First-principles data

Ag₂CuSbSe₄ (space group I4̄2m, No. 121), (100) facet, 14.3 Å thick by BEEF-vdW → D(E) averaged from about 0.2 eV below to about 0.2 eV above EF 0.422 states/eV per atom